Computed values

a T-phase (P42/nmc) HfO2 (101) film with 3 layers of metal ions and vacuum on both sides (each surface loses 4 O per 45 Å² cell and gains 2 F per O lost, hkl referred to a 3.6 × 3.6 × 5.2 Å cell) was studied in r2SCAN+rVV10 (remark: not checked against measurements; it may have no barrier to the lower form; only metastable), where its mean bond length of O bound to 3 cations (at the surface) equals 2.14 Å and its mean Bader charge of O bound to 3 cations (at the surface) equals -1.32 e. Within r2SCAN+rVV10, a substrate-free Hf0.5Zr0.5O2 film with a thickness of 5 cation layers, cut parallel to the (111) plane of the polar Pca21 crystal (c as the polar axis, Hf layers alternating with Zr layers, each surface carrying 3 adsorbed H2O per 45 Å²) (remark: not checked against measurements) is found to have a mean bond length of O bound to 3 cations (at the polarization's negative face) of 2.12 Å, a mean Bader charge of O bound to 3 cations (at the polarization's negative face) of -1.32 e, a mean bond length of O bound to 4 cations (at the polarization's negative face) of 2.18 Å, a mean Bader charge of O bound to 4 cations (at the polarization's negative face) of -1.35 e, a mean bond length of OH bound to 1 cation (at the polarization's negative face) of 2.09 Å and a mean Bader charge of OH bound to 1 cation (at the polarization's negative face) of -0.68 e.